Calculated properties

According to WC, Cs3F2Cl (P-3m1) has a ΔHf of -2.66 eV/atom.
At the PBEsol level, Cd4SnTe5 (R3m) shows a ΔHf of -0.28 eV/atom.